| formula | space group | functional | result |
|---|---|---|---|
| tetragonal Ni3HgAl2 | P4/mmm | vdW-DF-C09 | density of states N(E) averaged over approximately EF ± 0.2 eV 0.471 states/eV per atom |
| trigonal Co5RhPt2 | P3m1 | r2SCAN meta-GGA | density of states N(E) averaged over approximately EF ± 0.2 eV 0.787 states/eV per atom; spin polarization around the Fermi energy -56.09 % |
| tetragonal Ti4MoRu3 | P4/mmm | r2SCAN meta-GGA | density of states N(E) averaged over approximately EF ± 0.2 eV 0.574 states/eV per atom |
| PtSnMoS6 | P3m1 | rev-vdW-DF2 | density of states N(E) averaged over approximately EF ± 0.2 eV 0.190 states/eV per atom |
| rock-salt HfN | Fm-3m | DFT-LDA | density of states N(E) averaged over approximately EF ± 0.2 eV 0.302 states/eV per atom; ⟨vF⟩ 10.95 10⁵ m/s |
| cubic Te | Pm-3m | PBEsol+D3(BJ) | density of states N(E) averaged over approximately EF ± 0.2 eV 0.512 states/eV per atom; ⟨vF⟩ 16.80 10⁵ m/s |
| tetragonal Ni4Pd3 | I4/mmm | GGA-PBEsol | density of states N(E) averaged over approximately EF ± 0.2 eV 1.492 states/eV per atom; spin polarization around the Fermi energy -70.31 %; highest spin moment of any atom 0.760 μB |
| tetragonal Ti2Mn2Ir2AlGe | P-4m2 | optB86b-vdW | density of states N(E) averaged over approximately EF ± 0.2 eV 0.709 states/eV per atom; spin polarization around the Fermi energy -48.14 %; highest spin moment of any atom 0.404 μB |